First-principles data

Q: What does PBE0-D3(BJ)/SMD//B3LYP-D4 with no outer waters give for the aqueous conversion of [TeF2(OH)3]⁻ (distorted square pyramidal, singlet) to [TeOF2(OH)]⁻ (seesaw, singlet) (reaction balanced with liquid water) (remark: not checked against measurements)?
A: The ΔG°(25 °C) is -19.7 kJ/mol.

Task: estimate the LAK on r2SCAN geometries result for an O atom (bonded to 1 In, 1 Ga and 1 Zn; 3.05 Å from the defect) at interstitial H (charge -1; as a hydroxyl; nearest metals Zn at 2.4 Å, In at 2.5 Å, Zn at 2.6 Å, Zn at 3.0 Å and In at 3.0 Å) in a-In–Ga–Zn–O with cation ratio In:Ga:Zn = 2:1:2 (remark: such values missed their lab check; a learned potential made the glass; it may ionize in a larger cell; metals trap two of the electrons, and in HSE06 such forms are almost never as stable as charge +1; includes a lasting rearrangement of the glass).
Answer: ¹⁷O quadrupole coupling C_Q (eQV_zz/h) 4.84 MHz

Task: estimate the ωB97M-V/SMD//B3LYP-D4 with 12 explicit outer waters result for the aqueous-phase conversion of [TeO(C2H3O2)(OH)4]⁻ to [TeO2(C2H3O2)(OH)3]²⁻ with release of H⁺ (ligand, in any protonation state: acetate) (remark: this method missed its lab check; the method's mean absolute error on like measurements is 1.6 log units).
Answer: acid dissociation exponent at 25 °C 9.4 and ΔrG⦵(25 °C) 53.7 kJ/mol

Task: estimate the hybrid DFT (HSE06) result for a pair made of a C antisite on the Si site and a Si antisite on the C site (C_Si–Si_C) in 4H-SiC (4H polytype, charge +1, spin 1/2, on the hexagonal site of C and the quasi-cubic site of Si, about Cs symmetry, nucleus: Si with 3 C at 1.86 to 1.87 Å and 1 Si at 2.21 Å, 2.21 Å from the atom with the most spin) (remark: the isotropic part lacks core polarization).
Answer: A_iso(²⁹Si) 10.1 MHz and A_dip(²⁹Si) (A∥ = A_iso + 2A_dip) 0.51 MHz

Task: estimate the RPBE//rev-vdW-DF2 result for SiH3SiH2 adsorbed on the (111) surface of Ir precovered with 2.5 Me-amd per nm² (1.61 nm² cell, Me-amd: N,N'-dimethylacetamidinate) (remark: the same calculation in rev-vdW-DF2 missed its lab check on clean surfaces; a bond is so stretched that an adsorbate may be little more than its pieces).
Answer: ΔE_form (ref. SiH4(g) and H2(g)) -0.77 eV

Task: estimate the RPBE result for an ordered substitutional alloy with B occupying 1/4 of the Al sites in AlN [P63mc, no. 186] (wurtzite structure, neutral Al3BN4 cell of symmetry Cm, B fills whole (0001) planes, in tension along [0001], other stresses relaxed) (remark: the cell distorts with no load, and only one orientation of that was followed; B has broken a bond, so the cell is no longer wurtzite).
Answer: Cauchy stress at 15% tensile strain 46.2 GPa, Cauchy stress at 16.3% tensile strain 46.7 GPa, Cauchy stress at 17.5% tensile strain 46.3 GPa, Cauchy stress at 18.8% tensile strain 45.1 GPa and Cauchy stress at 20% tensile strain 42.4 GPa

Task: estimate the LDA + Landauer transport result for cobalt at a coherent Σ3 (111)[1-10] twin boundary in face-centered cubic rhodium (on Rh sites, solute coverage 5.33 atoms/nm²) (remark: the same calculation in r2SCAN missed its lab check on pure metals' clean boundaries; what a magnetic solute adds depends strongly on the functional; may not be converged).
Answer: spin-up channel area-specific resistance 0.544 fΩ m² and RA of the spin-down channel alone 0.309 fΩ m²

Q: What does PBEsol ΔSCF on r2SCAN+rVV10 geometries give for a Br atom (bonded to C of the surface; accepting an H bond from O) of reacted HBr (split into CH3Br (with CH3 from the slab, with no bond to the surface) and H (on O)) on α-cristobalite SiO2(101) with a surface OCH3 density of 4.9 nm⁻² (surface concentration Γ = 0.61 nm⁻²) (remark: not checked against measurements; other products may be lower)?
A: The Br 3d5/2 XPS chemical shift referenced to the Br atom bonded to H in the free HBr molecule is -1.91 eV.

Task: estimate the DD-RSH-CAM result for interstitial Au in zinc-blende InSb [F-43m].
Answer: r_min(Au–Sb), charge state q = +1 2.80 Å

Q: What does PBE0-D3(BJ)/SMD//B3LYP-D4 give for H2O2/F⁻ oxidation of the Ge-H bond in the SiGe cluster model GeH(SiH3)2-H, in water (3 more explicit waters, c(etchant) = 1 mol/L, etchant preassembled, oxidation in one step) (remark: this method missed its lab check; B3LYP-D4 and ωB97M-V disagree, so the saddle may be misplaced; ωB97M-V's barriers for Ge and SiGe are far above those from measured etch rates)?
A: The ΔG‡ at 25 °C (maximum rise in G from the reactants or any prior minimum) is 131.0 kJ/mol and the log10 of the per-bond transition state theory rate in s⁻¹ at 25 °C with 1 M preformed etchant complex is -10.2.

Q: What does HISS give for near-interface N vacancy in SiO2/GaN(1-100) (1.7 Å inside the GaN layer from interface no. 1, 4-fold Ga coordination) (remark: one site in one model; the defect moves or rebonds away from this site; includes a wider rearrangement of the stack; its rebonding leaves an atom further out short of a bond; the same calculation in HSE06 missed its lab check)?
A: The effective correlation energy U (negative for negative-U behavior), charge state +2 is 0.09 eV.

Task: estimate the LDA on r2SCAN+rVV10 geometries result for a shorted capacitor of tetragonal (P4mm) BaTiO3 (001) on SrO-ended SrRuO3(001) and under Ag(001) (17 cation planes thick, ending in TiO2, cubic perovskite SrRuO3 and fcc Ag strained to fit the film, abrupt single-domain model, polarized away from the top interface) (remark: not checked against measurements; sensitive to spin; carriers spilled into the film in r2SCAN+rVV10, so barriers and fields reflect a pinned band edge, not the interface).
Answer: internal electric field along the film normal (positive along the polarization) 0.2 MV/cm

Q: What does r2SCAN molecular dynamics give for one impact of a neutral 15 eV Ar atom on bare Ge(100), with buckled dimers (p(2×2)) (incident along the normal, on a line that passes 1.00 Å from Ge 1.6 Å below the top and 1.57 Å from Ge 3.0 Å below the top, slab at 0 K) (remark: not checked against measurements; one trajectory, not a mean)?
A: The substrate broken-bond count (final state) is 0.00.

Task: estimate the transition-state theory on r2SCAN+rVV10 result for the reaction N-H* + ZnEt2 → N-ZnEt* + C2H6 (first ligand exchange) on aminated monoclinic HfO2(001), with 3.8 bridging NH2 and 3.8 bridging OH per nm² (periodic cell with a 1.06 nm² cross section) (remark: this method missed its lab check on barriers).
Answer: log10 of the reaction rate per free site (s⁻¹) from the gas phase at 1 Torr and 200 °C -1.6, log10 of the reaction rate per free site (s⁻¹) from the gas phase at 1 Torr and 300 °C -1.1, log10 of the reaction rate per free site (s⁻¹) from the gas phase at 1 Torr and 400 °C -0.8, log10(k/s⁻¹) from the adsorbed state at 100 °C -4.4, log10(k/s⁻¹) from the adsorbed state at 200 °C -0.6 and log10(k/s⁻¹) from the adsorbed state at 300 °C 1.9

Task: estimate the HSE06-D3(BJ) on r2SCAN+rVV10 geometries result for a bilayer of GaSe-type GaInSe2 (Se-Ga-In-Se from the bottom) sliding from AbbA BccB to AbbA CaaC stacking (stacking notation starts at the bottom, capitals mark anions) (remark: not checked against measurements).
Answer: change in electrostatic potential difference across the slab (vacuum above minus vacuum below) 18.1 mV and switchable 2D polarisation (half the magnitude of the change in vertical dipole per unit area) 0.080 pC/m

Task: estimate the HSE06 ΔSCF on r2SCAN+rVV10 geometries result for a surface O atom (bonded to Ga, and to Si of the adsorbate; level with the adsorbate-free surface's top heavy atom) beside the adsorbed product of the step O-H* + SiH3(NiPr2) → O-SiH3* + HNiPr2 on GaN(0001), with OH on three in four of the top Ga atoms and H2O on the rest (coverage 0.95 per nm²) (remark: its lab check passed, but had no case like this; the slab has an unscreened polarization field; the surface is metastable, as it has a lower form; the slab's own field lowers the top's lines by roughly 0.2 eV against the substrate's; the product may have lower forms).
Answer: O 1s binding energy (referenced to the vacuum level of the adsorbate-free surface, calibrated to one measured line) 535.57 eV

Q: What does r2SCAN+rVV10 give for a surface Ti atom (bonded to 5 N, and to Cl of the adsorbate; 0.1 Å below the adsorbate-free surface's top heavy atom; one of 3 alike) beside reacted SiMeCl3 (split into CH3Cl2Si (on Ti) and Cl (on Ti)) on bare TiN(100) (coverage 0.86 per nm²) (remark: other products may be lower)?
A: The length of the shortest titanium–nitrogen bond is 2.06 Å, the length of the longest titanium–nitrogen bond is 2.12 Å and the r(Ti_surf–Cl_ads) is 2.67 Å.

Q: What does r2SCAN+rVV10 give for a Pbcn ZrO2 (011) slab in vacuum (8 cation layers) (bare slab, Miller indices for a 5.0 × 5.6 × 5.2 Å cell) (remark: not checked against measurements; the Pbcn crystal isn't quite a minimum; it may have no barrier to the lower form; only metastable; the k-mesh can miss a band edge)?
A: The E_vac − E_CBM(bulk) averaged over both faces is 1.29 eV.

Task: estimate the r2SCAN ΔSCF on r2SCAN+rVV10 geometries result for a surface O atom (bonded to 5 Al; 2.2 Å below the adsorbate-free surface's top heavy atom; one of 2 alike) beside reacted SF4 (split into F3S (on O) and F (on Al)) on bare α-Al2O3(0001) (coverage 0.73 per nm²) (remark: its lab check passed, but had no case like this; other products may be lower).
Answer: O 1s binding energy (referenced to the vacuum level of the adsorbate-free surface, calibrated to one measured line) 535.65 eV, O 1s BE shift from the substrate signal 0.31 eV, O 1s core-level shift excluding final-state screening, relative to the same line of the substrate 0.35 eV and final-state (screening) contribution to the O 1s binding energy shift from the substrate line -0.04 eV

Q: What does RPBE//rev-vdW-DF2 give for the cyclo[C(CH3)(SiH3)CHCHCHCH]* → cyclo[C(CH3)(SiH2)CHCHCHCH]* + H* step on ZrSi2(021) (Si termination, axes c < a < b) (remark: the reactant is unbound in this method, so this means little)?
A: The reaction barrier measured from the adsorbed reactant is 0.21 eV.

Q: What does r2SCAN+rVV10 give for a C atom (in C7H12NOZr; bonded to H, 2 C and Zr; one of 5 alike) of the adsorbed product of the step O-Zr(C5H5)(NMe2)2* + H2O → O-Zr(C5H5)(NMe2)(OH)* + HNMe2 (earlier: ZrCp(NMe2)3 binds at O-H and loses NMe2 as HNMe2) on amorphous InGaZnO4 with 6.9 OH per nm² (coverage 0.86 per nm²) (remark: one small patch, and a learned potential made the glass; the surface is metastable, as it has a lower form; the product may have lower forms)?
A: The internuclear distance of the carbon-hydrogen bond is 1.08 Å, the minimum C–C bond length is 1.41 Å, the longest C–C bond length is 1.42 Å, the internuclear distance of the carbon-zirconium bond is 2.56 Å and the height above the topmost non-hydrogen atom of the adsorbate-free surface is 3.1 Å.

Q: What does HSE06 on r2SCAN+rVV10 geometries give for antipolar orthorhombic (Pbca) Hf0.5Zr0.5O2 co-doped with 9.38 cat.% Sc and 9.38 cat.% P (fully relaxed, single Hf13Zr13Sc3P3O64 SQS) (remark: not checked against measurements)?
A: The theoretical band gap (counting any defect levels) is 5.16 eV.

Task: estimate the ωB97M-V/SMD//B3LYP-D4 result for the second transition state in the aqueous oxidation of the Ge-Si bond of Ge(SiH3)2(OH)-SiH3 (a cluster model of SiGe) by H2O2 (3 further explicit waters, etchant at 1 mol/L, multistep oxidation; at this point: H transfer).
Answer: Wiberg bond index (WBI) for the Ge-Si bond to the departing group 0.90, intrinsic atomic orbital partial charge on the central germanium atom 0.23 e and IAO-derived partial atomic charge on the Si being displaced 0.59 e

Task: estimate the PBEsol ΔSCF on HSE06 geometries result for an O atom (bonded to 1 C at 1.18 Å; bonded to the added C; 2.0 Å into the amorphous SiO2 from the interface) at interstitial C (charge -1; spin moment 1 μB; 1.1 Å into the amorphous SiO2 from the interface) in a stack of SiO2 on a 4H-SiC(1-100) substrate (remark: atoms' shifts narrowly missed their lab check; one small model of the interface; includes a wider rearrangement of the stack; atoms move off their sites).
Answer: initial-state component of the O 1s CLS vs. the same atom in the defect-free cell -0.05 eV and final-state term of ΔEB(O 1s) relative to the same atom in the defect-free model -0.19 eV